| Crystal | Space group | Case | Theory | Remark | Result |
|---|---|---|---|---|---|
| the first intermediate in the aqueous cleavage of the Si-O bond of Si(OH)3-OSi(OH)3 (a cluster model of SiO2) by HF | - | 2 further explicit waters, etchant at 1 mol/L, associative path; at this point: adduct | B3LYP-D4/C-PCM | - | interatomic distance r(Si-O) for the bond to the departing group 1.697 Å; d(Si–F) of the new bond 1.744 Å; angle between the newly formed bond and the leaving-group bond 175 ° |
| the reaction IrCl(CO)3* → Ir(CO)3* + Cl* on Al/Ir-terminated IrAl(110) precovered with 15.6 Ir per nm² | - | 1.02 nm² cell | harmonic transition-state theory on RPBE//rev-vdW-DF2 | it may split as it lands; may be too fast, as any rise to the separated fragments isn't counted | log10 of the forward rate constant in s⁻¹ at 200 °C 11.6; log10 of the forward rate constant in s⁻¹ at 300 °C 11.8; log10 of the forward rate constant in s⁻¹ at 400 °C 12.0 |
| gaseous CBrI3 | - | name: bromotriiodomethane | binary-encounter-Bethe (BEB) theory on G0W0 levels//ωB97X-D3(BJ) | not checked against measurements | total electron-impact ionization cross section Q_ion(10 eV) 0.330 Å²; total electron-impact ionization cross section Q_ion(12 eV) 2.72 Å²; total electron-impact ionization cross section Q_ion(15 eV) 6.89 Å²; total electron-impact ionization cross section Q_ion(20 eV) 12.6 Å²; total electron-impact ionization cross section Q_ion(30 eV) 19.1 Å²; total electron-impact ionization cross section Q_ion(50 eV) 22.8 Å² |
| amorphous AlF3 | - | ligand transfer F* + TiCl4 → Cl* + TiFCl3, which hands Cl to a top Al atom (originally bonded to 5 F), 1.39 nm² cell | rev-vdW-DF2//r²SCAN+rVV10 | not checked against measurements; one site of one small amorphous model | pre-reaction adsorption energy, negative for a bound state -0.65 eV; energy of the separated products relative to the separated reactants 0.12 eV; ΔE from separated reactants to adsorbed products, prior to desorption -0.63 eV; product desorption energy 0.75 eV |
| AB thermal ALD cycle for Cu on Cu(111) with A = Cu(P(CH3)3)(acac) and B = CH3CH2OH | - | doses: 10 Pa for 2 s then 100 Pa for 10 s, with 5 s purges, acac: acetylacetonate | a mean-field microkinetic model on r²SCAN+rVV10//rev-vdW-DF2 (worse than guessing on published processes) | this model missed its lab check; the model has no sink for the precursor's carbon, so any that stays limits growth; unlimited, CVD-like growth from an endless supply of gas | net number of Cu atoms deposited per unit area per cycle at 100 °C 29000 atoms/nm² |
| Si(100)-(2×1):Cl with one Cl on each dimer atom | - | etch step (*Si)2(*SiCl)SnCl + Cl(g) → Sn-Cl-Si, with the radical bridging the two atoms whose bond has parted (Cl• breaking the Sn-Si back bond, from the Sn side; Sn in place of the reacting Si atom), 1.18 nm² cell | r²SCAN+rVV10 | its electronic state is in doubt; other bonds change too; the saddle may be that of another motion | zero-point correction to the activation barrier (from an intermediate) -0.01 eV |
| amorphous Al2O3 on amorphous InGaZn4O7 | - | In atom (bonded to 6 O at 2.15 to 2.41 Å; bonded to the added O; 0.6 Å into the amorphous InGaZn4O7 from the interface) at interstitial O (charge 0; 2.5 Å into the amorphous InGaZn4O7 from the interface) in a stack | PBEsol ΔSCF on HSE06 geometries | atoms' shifts narrowly missed their lab check; one small model of the interface; includes a wider rearrangement of the stack; atoms move off their sites | In 3d binding energy shift relative to the average inside the defect-free amorphous InGaZn4O7 0.28 eV; In 3d initial-state shift with respect to the average binding energy in the interior of the amorphous InGaZn4O7 without the defect 0.17 eV; final-state term in ΔE_B(In 3d), taking the interior mean of the defect-free amorphous InGaZn4O7 as zero 0.11 eV |
| Si0.5Ge0.5(100)-2×1 with 1 ML of Cl (one on every dimer atom) | - | surface Si atom (bonded to Cl and Si, and to 2 O of the adsorbate; 1.6 Å below the adsorbate-free surface's top heavy atom) beside reacted RuO4 (split into O2Ru (on Ge and Si), O (on Ge and Si) and O (on Si)), coverage 0.82 per nm² | r²SCAN+rVV10 | one random arrangement of the alloy; other products may be lower | silicon–chlorine bond length 2.01 Å; r(Si-Si) 2.28 Å; distance from Si to the nearest O atom of the adsorbate 1.61 Å; max. Si-O bond length (substrate-adsorbate) 1.69 Å |
| reaction ScCp3* → Sc(cyclo[CCHCHCHCH])Cp2* + H* on Al/Sc-terminated Al3Sc(111) precovered with 6.9 CH3 per nm² | - | 2.03 nm² cell | harmonic transition-state theory on rev-vdW-DF2 | this method missed its lab check on clean surfaces' barriers; the surface itself rearranges; the layer rearranges into a higher form than its reference, and a lower one may exist; may be too fast, as any rise to the separated fragments isn't counted | log10 of the forward rate constant in s⁻¹ at 200 °C -0.1; log10 of the forward rate constant in s⁻¹ at 300 °C 2.0; log10 of the forward rate constant in s⁻¹ at 400 °C 3.4; log10(reaction probability per collision from the gas) at 300 °C, site blocking by the layer ignored -10.5 |
| CH3CH2OH(ads) → CH3CHOH(ads) + H(ads) on Mo(110) at an O precoverage of 10.7 nm⁻² | - | 1.12 nm² cell | RPBE//rev-vdW-DF2 | the layer has a lower arrangement that the search missed | activation barrier relative to the adsorbed reactant 1.60 eV; transition-state energy relative to that on the clean surface, both referenced to the gas phase 0.72 eV |
| low-cristobalite SiO2(101) with 4.9 single silanol groups per square nanometre | - | reaction O-Mn(EtCp)* + HCOOH → O-Mn(O2CH)* + EtCpH (co-reactant's ligand exchange; following O-H* + Mn(EtCp)2 → O-Mn(EtCp)* + EtCpH; the grafted Mn is bonded to one O and one OH of the surface), 1.63 nm² cell | RPBE//r²SCAN+rVV10 | r2SCAN+rVV10 missed its lab check on barriers | E_a, largest rise from a local minimum to a saddle point 0.16 eV; saddle-point energy relative to the separated reactants -0.03 eV; ΔE‡_rev, largest rise from a minimum to a saddle 0.79 eV; maximum uphill energy along the full pathway through desorption, from any state to any later one 0.16 eV |
| fluorinated bixbyite Y2O3(111) surface (3.1 bridging F/nm²) | - | C atom (in C5HF6O2; bonded to 3 F and C; C-F 1.33 to 1.35 Å, C-C 1.54 Å) of reacted hexafluoroacetylacetone (enol) (split into C5HF6O2 (on Y) and H (on O)), coverage 0.52 per nm² | r²SCAN ΔSCF on r²SCAN+rVV10 geometries | not checked against measurements; other products may be lower | initial-state part of the C 1s shift (relative to C bonded to 3 F and C in gaseous Hhfac, 1.34, 1.34, 1.34 and 1.52 Å from its heavy neighbours) -0.61 eV |
| PH3/InAs(110), clean surface | - | coverage 0.64 per nm², intact | r²SCAN+rVV10 | - | q_ads (Bader, net) 0.11 e; vacuum level shift ΔE_vac due to adsorption -0.43 eV |
| Al2Cu | #140 | pair of substitutional ruthenium (replacing copper) and interstitial carbon atoms, θ phase structure, 96-site supercell, 5.74 Å apart, sharing no host neighbours, C beside 4 Al | r2SCAN meta-GGA | - | relaxation volume change ΔV_rel on pairing 0.4 Å3; maximum host-atom displacement 0.20 Å; QTAIM atomic charge q(Ru) -3.92 e; shortest Ru-Cu interatomic distance 2.50 Å; displacement of Ru from the ideal lattice site 0.03 Å; QTAIM atomic charge q(C) -2.63 e |
| solution-phase reaction HF + Sc(OH)2(NHScF(OH)(H2O))(H2O) → Sc(OH)2(NH2)(H2O) + ScF2(OH)(H2O) (H2O solvent) | - | undissociated molecules at 1 mol/L in pure water, no explicit solvent | PBE0-D3(BJ)/SMD//B3LYP-D4 | checked against only a few measurements; the continuum hydrates HF too weakly | Gibbs free energy of reaction at 25 °C -109.8 kJ mol⁻¹ |
| Ir deposition on an Ir(111) substrate by thermal ALD with sequential exposures to Ir(CH2CHCH2)(CO)3 and then H2O2 | - | doses: 10 Pa for 2 s then 100 Pa for 10 s, with 5 s purges | a mean-field microkinetic model on r²SCAN+rVV10//rev-vdW-DF2 (worse than guessing on published processes) | this model missed its lab check; the model has no sink for the precursor's carbon, so any that stays limits growth; self-limited growth; growth that counts as self-limited may still rise with the dose | net number of Ir atoms deposited per unit area per cycle at 300 °C 12 atoms/nm² |